Formula  Symmetry  System  Functional  Result
BeCsF4In  Pnma, #62  -  the Bethe-Salpeter equation (on r2SCAN's bands)  binding energy of the lowest singlet exciton by the Bethe-Salpeter equation 1.249 eV; height of the first bright exciton above the lowest singlet 45 meV; separation of the lowest singlet from the first that isn't dark 45 meV; total oscillator strength of the first bright exciton 4.16 per nm³; best-polarised oscillator strength of the first bright exciton 12.5 per nm³; height of the lowest singlet exciton above the lowest triplet 1358.7 meV
rubidium hydride  Cmcm, #63  gap: G0W0  the Bethe-Salpeter equation (on r2SCAN's bands)  binding energy of the lowest singlet exciton by the Bethe-Salpeter equation 0.721 eV; separation of the first bright exciton from the lowest singlet 64 meV; total oscillator strength of the first bright exciton 2.30 per nm³; best-polarised oscillator strength of the first bright exciton 6.9 per nm³; height of the lowest singlet exciton above the lowest triplet 311.4 meV
BaS3Si  P-1, #2  -  the Bethe-Salpeter equation (on r2SCAN's bands)  binding energy of the lowest singlet exciton by the Bethe-Salpeter equation 0.603 eV; separation of the lowest singlet from the first that isn't dark 44 meV; height of the lowest singlet exciton above the lowest triplet 190.0 meV
Cd2Cl2S  I-4m2, #119  -  the Bethe-Salpeter equation (on r2SCAN's bands)  binding energy of the lowest singlet exciton by the Bethe-Salpeter equation 0.287 eV; height of the first bright exciton above the lowest singlet 0.000 meV; total oscillator strength of the first bright exciton 1.11 per nm³
HNa3O  R3c, #161  -  the Bethe-Salpeter equation (on r2SCAN's bands)  binding energy of the lowest singlet exciton by the Bethe-Salpeter equation 1.102 eV; height of the first bright exciton above the lowest singlet 0.000 meV; total oscillator strength of the first bright exciton 2.57 per nm³; best-polarised oscillator strength of the first bright exciton 7.7 per nm³; height of the lowest singlet exciton above the lowest triplet 292.6 meV
CdH6IrK  R3m, #160  -  the Bethe-Salpeter equation (on r2SCAN's bands)  binding energy of the lowest singlet exciton by the Bethe-Salpeter equation 1.185 eV; height of the first bright exciton above the lowest singlet 290 meV; total oscillator strength of the first bright exciton 1.65 per nm³; height of the lowest singlet exciton above the lowest triplet 122.7 meV
K3RhH4F10  P-1  -  the Bethe-Salpeter equation (on r2SCAN's bands)  binding energy of the lowest singlet exciton by the Bethe-Salpeter equation 4.812 eV; separation of the lowest singlet from the first that isn't dark 3992 meV; height of the lowest singlet exciton above the lowest triplet 610.0 meV
hafnium nitride chloride  Pmmn, #59  -  the Bethe-Salpeter equation (on r2SCAN's bands)  binding energy of the lowest singlet exciton by the Bethe-Salpeter equation 0.374 eV; height of the first bright exciton above the lowest singlet 0.000 meV
Cs6OSe2  Fm-3m  -  the Bethe-Salpeter equation (on r2SCAN's bands)  binding energy of the lowest singlet exciton by the Bethe-Salpeter equation 0.251 eV; height of the first bright exciton above the lowest singlet 215 meV; height of the lowest singlet exciton above the lowest triplet 2.9 meV
stannous tungstate  P2_1/c, #14  gap: G0W0  the Bethe-Salpeter equation (on r2SCAN's bands)  binding energy of the lowest singlet exciton by the Bethe-Salpeter equation 0.395 eV; separation of the first bright exciton from the lowest singlet 0.000 meV; separation of the lowest singlet from the first that isn't dark 0.000 meV; total oscillator strength of the first bright exciton 0.14 per nm³; best-polarised oscillator strength of the first bright exciton 0.4 per nm³; height of the lowest singlet exciton above the lowest triplet 104.2 meV
magnesium bromide  R-3m, #166  -  the Bethe-Salpeter equation (on r2SCAN's bands)  binding energy of the lowest singlet exciton by the Bethe-Salpeter equation 0.405 eV; height of the first bright exciton above the lowest singlet 0.000 meV; total oscillator strength of the first bright exciton 1.17 per nm³; height of the lowest singlet exciton above the lowest triplet 113.5 meV
Cu2F4S2Sr3  I4/mmm, #139  -  the Bethe-Salpeter equation (on r2SCAN's bands)  binding energy of the lowest singlet exciton by the Bethe-Salpeter equation 0.426 eV; height of the first bright exciton above the lowest singlet 0.000 meV; total oscillator strength of the first bright exciton 0.68 per nm³; height of the lowest singlet exciton above the lowest triplet 45.1 meV
alpha-BiBO  -  gap: HSE06  the Bethe-Salpeter equation (on r2SCAN's bands)  binding energy of the lowest singlet exciton by the Bethe-Salpeter equation 1.067 eV; height of the first bright exciton above the lowest singlet 0.000 meV; total oscillator strength of the first bright exciton 2.05 per nm³; best-polarised oscillator strength of the first bright exciton 6.1 per nm³; height of the lowest singlet exciton above the lowest triplet 607.4 meV
Mg2MoN4Sr  I-42m, #121  gap: HSE06  the Bethe-Salpeter equation (on r2SCAN's bands)  binding energy of the lowest singlet exciton by the Bethe-Salpeter equation 0.450 eV; height of the first bright exciton above the lowest singlet 0.000 meV; separation of the lowest singlet from the first that isn't dark 0.000 meV; total oscillator strength of the first bright exciton 0.45 per nm³; best-polarised oscillator strength of the first bright exciton 0.7 per nm³; height of the lowest singlet exciton above the lowest triplet 107.6 meV
ilmenite-type sodium niobium oxide  -  gap: HSE06  the Bethe-Salpeter equation (on r2SCAN's bands)  binding energy of the lowest singlet exciton by the Bethe-Salpeter equation 1.404 eV; height of the first bright exciton above the lowest singlet 148 meV; separation of the lowest singlet from the first that isn't dark 36 meV; total oscillator strength of the first bright exciton 0.47 per nm³; best-polarised oscillator strength of the first bright exciton 0.7 per nm³; height of the lowest singlet exciton above the lowest triplet 236.8 meV
Ba2OIF  Cmme  -  the Bethe-Salpeter equation (on r2SCAN's bands)  binding energy of the lowest singlet exciton by the Bethe-Salpeter equation 0.601 eV